Calculated properties

amorphous indium gallium zinc oxide with an atomic ratio of In:Ga:Zn = 10:1:1, O atom (bonded to 3 In and 1 Zn; 3.26 Å from the defect) at interstitial H (charge -1; as a hydroxyl; nearest metals In at 2.6 Å, Ga at 2.7 Å, In at 2.7 Å, In at 3.1 Å and Zn at 3.2 Å) / LAK on r2SCAN geometries (remark: such values missed their lab check; a learned potential made the glass; metals trap two of the electrons, and in HSE06 such forms are almost never as stable as charge +1; includes a lasting rearrangement of the glass) / quadrupole coupling C_Q of ¹⁷O: 1.63 MHz
amorphous InGaZnO4 of low density (5.24 g/cm³), O atom (bonded to 1 In, 1 Ga and 1 Zn; 3.79 Å from the defect) at an O vacancy (charge 0; the missing O was bonded to 1 Ga and 2 Zn; nearest metals Ga at 1.6 Å, Zn at 1.7 Å, Zn at 2.1 Å, Zn at 2.9 Å and Ga at 3.0 Å) / r2SCAN meta-GGA (remark: such values missed their lab check; a learned potential made the glass; includes a lasting rearrangement of the glass) / quadrupole coupling C_Q of ¹⁷O: 3.69 MHz / field-gradient asymmetry η: 0.72